Simulation summary

[r²SCAN+rVV10] Sr2PtGa [R3m]: average Sr Bader charge = 0.99 e, average Pt Bader charge = -1.80 e, average Ga Bader charge = -0.18 e